Simulation summary

Ta4Nb (I4/m) by r2SCAN meta-GGA -> interband ε2 (0.5 eV) 44, interband ε2 (0.75 eV) 14, interband ε2 (1 eV) 9.1, interband ε2 (1.25 eV) 9.0, interband ε2 (1.5 eV) 8.4, interband ε2 (2 eV) 7.1
orthorhombic ZrSb$_2$ (zirconium diantimonide) (Pnnm, no. 58) by r2SCAN meta-GGA -> interband ε2 (3 eV) 20, interband ε2 (5 eV) 11
SrMg2Si (P4/nmm) by r2SCAN meta-GGA -> interband ε2 (3 eV) 10, interband ε2 (5 eV) 4.6
NdPd2As2 (I4/mmm) by r2SCAN meta-GGA -> interband ε2 (0.5 eV) 36, interband ε2 (0.75 eV) 33, interband ε2 (1 eV) 32, interband ε2 (1.25 eV) 25, interband ε2 (1.5 eV) 19, interband ε2 (2 eV) 13
Ti4MnRh5 (P4/mmm) by r2SCAN meta-GGA -> interband ε2 (3 eV) 22, interband ε2 (5 eV) 12
PuAgCd (P-6m2) by r2SCAN meta-GGA -> interband ε2 (3 eV) 14, interband ε2 (5 eV) 4.7
CaNi2Ge (Pmmn) by r2SCAN meta-GGA -> interband ε2 (3 eV) 8.9, interband ε2 (5 eV) 6.5
rhombohedral CaPdCu$_2$Ga$_4$ (R$\bar{3}$m, no. 166) by r2SCAN meta-GGA -> interband ε2 (0.5 eV) 48, interband ε2 (0.75 eV) 28, interband ε2 (1 eV) 24, interband ε2 (1.25 eV) 27, interband ε2 (1.5 eV) 18, interband ε2 (2 eV) 12
tetragonal La$_2$Ir$_4$AsP$_3$ (P$\bar{4}$m2, no. 115) by r2SCAN meta-GGA -> interband ε2 (3 eV) 13, interband ε2 (5 eV) 9.8
tetragonal Zr$_2$AuGe$_2$ (P4/mbm, no. 127) by r2SCAN meta-GGA -> interband ε2 (3 eV) 18, interband ε2 (5 eV) 12
tetragonal Ni$_2$Pd$_2$SnSi (P4mm, no. 99) by r2SCAN meta-GGA -> interband ε2 (0.5 eV) 58, interband ε2 (0.75 eV) 37, interband ε2 (1 eV) 34, interband ε2 (1.25 eV) 34, interband ε2 (1.5 eV) 35, interband ε2 (2 eV) 18
monoclinic Rh$_2$Ir$_3$Cu (C2/c, no. 15) by r2SCAN meta-GGA -> interband ε2 (0.5 eV) 241, interband ε2 (0.75 eV) 151, interband ε2 (1 eV) 108, interband ε2 (1.25 eV) 79, interband ε2 (1.5 eV) 58, interband ε2 (2 eV) 33
CaPdAs (Pnma) by r2SCAN meta-GGA -> interband ε2 (0.5 eV) 30, interband ε2 (0.75 eV) 26, interband ε2 (1 eV) 17, interband ε2 (1.25 eV) 7.5, interband ε2 (1.5 eV) 4.7, interband ε2 (2 eV) 3.1
hexagonal RhIn$_6$Bi$_2$ (P$\bar{6}$2m, no. 189) by r2SCAN+rVV10 -> interband ε2 (3 eV) 15, interband ε2 (5 eV) 4.1
tetragonal TaIr$_4$Al$_5$ (P4/mmm, no. 123) by r2SCAN meta-GGA -> interband ε2 (3 eV) 13, interband ε2 (5 eV) 8.9
orthorhombic LuCuGa$_2$ (Cmcm, no. 63) by r2SCAN meta-GGA -> interband ε2 (3 eV) 15, interband ε2 (5 eV) 9.2